First-principles data

Mn5Fe5Ga2 (space group C2/m, monoclinic) by DFT (r2SCAN) => volume 13.0 Å³ per atom
MoGeAs (space group C2/m) by DFT (r2SCAN) => volume 16.9 Å³ per atom